Calculated properties

| Formula | Space group | System | Method | Conduction-band effective mass [m_0] |
|---|---|---|---|---|
| OsO2F4 | P61, #169 | +0.5% isotropic strain within the (0001) plane | r2SCAN+D3(BJ) | 3.96 |